First-principles data

Task: estimate the DFT-PBEsol result for Ru₄Pd₅ (I4/mmm).
Answer: density of electronic states g(E) within roughly 0.2 eV on either side of the Fermi level 1.369 states/eV per atom, arithmetic mean of the Voigt and Reuss shear moduli 118.5 GPa, Hill Young's modulus E_H 307.3 GPa, C11 402.2 GPa, C12 146.6 GPa and C13 196.1 GPa

Task: estimate the WC result for ordered Ga₀.₄In₀.₆N (I4/mmm).
Answer: density of electronic states g(E) within roughly 0.2 eV on either side of the Fermi level 0.086 states/eV per atom

Task: estimate the N12 result for La₂PtAs₂ (P6₃/mmc) (biaxial ε_∥ = -3%, (0001) plane).
Answer: density of electronic states g(E) within roughly 0.2 eV on either side of the Fermi level 0.352 states/eV per atom, energy difference ΔE with respect to the unstrained lattice 25.14 meV per atom and average of the two in-plane principal stresses (tension taken as positive) -4.937 GPa

Q: What does vdW-DF-cx give for RhPt₃ (Pm3̄m) (biaxial ε_∥ = +1.2%, (001) plane)?
A: The density of electronic states g(E) within roughly 0.2 eV on either side of the Fermi level is 1.814 states/eV per atom, the ⟨v_F⟩ is 3.420 10⁵ m/s, the energy difference ΔE with respect to the unstrained lattice is 3.888 meV per atom and the average of the two in-plane principal stresses (tension taken as positive) is 3.480 GPa.

Task: estimate the TASK result for WTi2Si3 (Amm2).
Answer: density of electronic states g(E) within roughly 0.2 eV on either side of the Fermi level 0.380 states/eV per atom

Task: estimate the OFR2 result for L12 Pt3In (Pm-3m) (+0.8% uniaxial strain along [110]).
Answer: density of electronic states g(E) within roughly 0.2 eV on either side of the Fermi level 0.744 states/eV per atom, ⟨v_F⟩ 4.027 10⁵ m/s, energy difference ΔE with respect to the unstrained lattice 0.615 meV per atom and σ_uniaxial (tensile > 0) 1.523 GPa

Q: What does LAK give for Nb₃Hf₃GeSi₂ (P6̄2m) (cell parameters taken from Zr₃Hf₃GeSi₂)?
A: The density of electronic states g(E) within roughly 0.2 eV on either side of the Fermi level is 0.432 states/eV per atom.

Q: What does r2SCAN+rVV10 give for CoGa₂Al₆ (P6̄2m)?
A: The density of electronic states g(E) within roughly 0.2 eV on either side of the Fermi level is 0.281 states/eV per atom.